| crystal | case | functional | remark | result |
|---|---|---|---|---|
| Langmuir–Hinshelwood reaction PtCl₂* + H* → PtCl* + HCl* on the Si termination of PtSi(011) (axis convention b < a < c) | - | optB88-vdW//rev-vdW-DF2 | this method puts whole depositions too far uphill | reaction energy relative to isolated adsorbed species, without coadsorbate interactions 1.33 eV |
| a-TiO₂ slab with 4.1 surface OH per nm² | reaction Ru(tmm)(CO)3 → Ru(tmm)(CO)2* + CO (Ru(tmm)(CO)3 = tricarbonyl(trimethylenemethane)ruthenium) at a full inhibitor layer of butanethiol (bound by BuSH + OH* → C4H9S* + H2O; 2.7 per nm²), less one molecule per cell,, 1.46 nm² cell | ωB97M-V//r2SCAN+rVV10 | not checked against measurements; one patch of a glass that a learned potential made | E(adsorbed products) − E(separated reactants) 0.57 eV |
| step in which adsorbed CHCHCHCHCHCHO and adsorbed O react to give adsorbed CHCHCHCHCHCO and adsorbed OH on Rh(111) | - | rev-vdW-DF2 | not checked against measurements | reaction energy relative to isolated adsorbed species, without coadsorbate interactions -0.06 eV |
| surface reaction CH₃N(C)CH₂CNC_ads → CH₃N(C)CH₂C_ads + CN_ads over Ni(111) | - | rev-vdW-DF2 | not checked against measurements | reaction energy relative to isolated adsorbed species, without coadsorbate interactions -0.39 eV |
| hydroxylated monoclinic ZrO2(-111), with 4.5 bridging OH per nm² | reaction Ru(chd)(CO)3 → Ru(chd)(CO)2* + CO (Ru(chd)(CO)3 = tricarbonyl(1,3-cyclohexadiene)ruthenium), 1.33 nm² cell | rev-vdW-DF2//r2SCAN+rVV10 | not checked against measurements | E(adsorbed products) − E(separated reactants) 0.19 eV; reaction energy to the fully separated products, referenced to the separated reactants 0.48 eV; desorption energy E_des of the gas-phase product 0.29 eV |
| the reaction SiH3Cl* → SiH3* + Cl* on Si-terminated Mo3Si(110) | - | rev-vdW-DF2 | not checked against measurements | reaction energy relative to isolated adsorbed species, without coadsorbate interactions 0.08 eV |
| α-cristobalite SiO2(101) with 4.9 F per nm² | etch step (*O)3SiF + CF3(g) → (*O)2SiF• + *OCF3 (CF3• breaking the Si-O back bond, from the O side), 1.63 nm² cell | r2SCAN+rVV10 | not checked against measurements; other bonds change too | reaction energy from the separated reactants to the product 0.53 eV |
| CH₂C(CH₂)N* → CH₂C(CH)N* + H* on the Si-terminated TaSi₂(101̄2) surface | - | r2SCAN+rVV10//rev-vdW-DF2 | not checked against measurements | reaction energy relative to isolated adsorbed species, without coadsorbate interactions -0.03 eV |
| the reaction CH3CHC(C)O* + O* → CH2CHC(C)O* + OH* on Ru(10-15) | - | rev-vdW-DF2 | not checked against measurements | reaction energy relative to isolated adsorbed species, without coadsorbate interactions 0.12 eV |
| MoSi₂(112) surface reaction Si₃H₈* → SiH₃SiH₂SiH₂* + H* (tetragonal structure, Si-terminated slab, 16.9 at./nm² of preadsorbed Si) | 1.24 nm² cell | RPBE//rev-vdW-DF2 | not checked against measurements; the surface itself rearranges; the layer rearranges into a lower form than its reference; the layer has a lower arrangement that the search missed | reaction energy relative to isolated adsorbed species, without coadsorbate interactions -1.26 eV |
| the reaction CF2* → CF* + F* on Co(0001) | - | RPBE//rev-vdW-DF2 | not checked against measurements | reaction energy relative to isolated adsorbed species, without coadsorbate interactions -1.12 eV |
| Si₀.₅Ge₀.₅(100)-(2×1) with one F per dimer atom | etch step (*Si)SiF3 + F(g) → *Si• + SiF4(g) (F• breaking the last Si-Si back bond; once the site has reacted with 2 F2), at a site where one Si atom starts bonded to F at 1.56, F at 1.59, F at 1.60, Si at 2.34 Å, 1.22 nm² cell | HSE06-D3(BJ)//r2SCAN+rVV10 | not checked against measurements; one random arrangement of the alloy | energy of the separated products relative to the separated reactants -4.06 eV |
| step in which adsorbed CH₃CH₂C(O)CCCHCHCH and adsorbed O react to give adsorbed CH₃CH₂C(O)CCCHCHC and adsorbed OH on Mo(321) | - | RPBE//rev-vdW-DF2 | not checked against measurements | reaction energy relative to isolated adsorbed species, without coadsorbate interactions 0.08 eV |
| the reaction Ni(CH2CHCH2)(Cp)* → Ni(CH2CHCH2)* + (Cp)* on Ni-terminated δ-Ni2Si(100) (axes b < a < c) | - | rev-vdW-DF2 | this method puts whole depositions too far uphill | reaction energy relative to isolated adsorbed species, without coadsorbate interactions -0.08 eV |
| surface reaction IrF₃* → IrF₂* + F* on the Si-terminated IrSi(011) surface (axes b < a < c) | - | optB88-vdW//rev-vdW-DF2 | this method puts whole depositions too far uphill | reaction energy relative to isolated adsorbed species, without coadsorbate interactions -0.93 eV |
| elementary step H₂O* + O* → 2OH* on CoSi(100) with mixed Co/Si termination | - | optB88-vdW//rev-vdW-DF2 | not checked against measurements | reaction energy relative to isolated adsorbed species, without coadsorbate interactions -0.56 eV |
| clean TiN(100) surface | reaction PhCOOH → C7H5O2* + H* (by O-H scission, with the H going to the surface's N; PhCOOH = benzoic acid), 1.16 nm² cell | RPBE//r2SCAN+rVV10 | not checked against measurements | E(adsorbed products) − E(separated reactants) -0.06 eV |
| NHN* → N₂* + H* on Ir(111) | - | RPBE//rev-vdW-DF2 | not checked against measurements | reaction energy relative to isolated adsorbed species, without coadsorbate interactions -1.17 eV |
| Cl-covered Al(111) (3.6 Cl atoms per nm² on the terrace) | etch step *AlCl + *Cl → AlCl2(g) (the Al is an adatom, and takes Cl from the terrace), 1.10 nm² cell | rev-vdW-DF2//r2SCAN+rVV10 | not checked against measurements; another form of the site takes a further ligand with no barrier; other bonds change too | E_rxn to the adsorbed product state -0.52 eV |
| the reaction SiH2Cl2* → SiH2Cl* + Cl* on Si-terminated C49-TiSi2(021) (axes a < c < b) | - | optB88-vdW//rev-vdW-DF2 | not checked against measurements | reaction energy relative to isolated adsorbed species, without coadsorbate interactions -1.19 eV |
| amorphous Ta2O5 | reaction Ta-O + H2O → Ta-OH + H-O of one molecule with one Ta-O bond, lowest found in a search over such bonds | rev-vdW-DF2 on r2SCAN+rVV10 geometries | the same calculation in r2SCAN+rVV10 missed its lab check on reaction energies; a learned potential made the glass; the search is unsure in glasses with a metal; the attacked bond doesn't fully break | reaction energy relative to the gas-phase molecule and the pristine glass (negative = exothermic) -1.11 eV |
| amorphous Si3N4 with 4.3 NH2 and 4.3 NH per nm², carrying the product of Ru(chd)(CO)3 → Ru(chd)(CO)2* + CO | reaction Ru(chd)(CO)2* + H2 → Ru(chd)(CO)(H2)* + CO (with the co-reactant's H-H bond parted), 1.16 nm² cell | ωB97M-V//r2SCAN+rVV10 | not checked against measurements; its edge-sharing tetrahedra may be unusually reactive; one patch of a glass that a learned potential made; the slab has a lower form | E(adsorbed products) − E(separated reactants) 0.74 eV; reaction energy to the fully separated products, referenced to the separated reactants 1.03 eV; desorption energy E_des of the gas-phase product 0.29 eV |
| CHOH(ads) → HCO(ads) + H(ads) on Si-terminated RhSi(011) (MnP type, axes b < a < c) | - | RPBE//rev-vdW-DF2 | not checked against measurements | reaction energy relative to isolated adsorbed species, without coadsorbate interactions -0.35 eV |
| hydroxylated wurtzite ZnO(0001), with 5.6 bridging OH per nm² | reaction O-H* + SiH2Cl2 → O-SiH2Cl* + HCl (first ligand exchange), 1.08 nm² cell | HSE06-D3(BJ)//r2SCAN+rVV10 | not checked against measurements; the polar slab has an unscreened field | reaction energy at the most stable site found, from separated reactants to separated products -0.84 eV |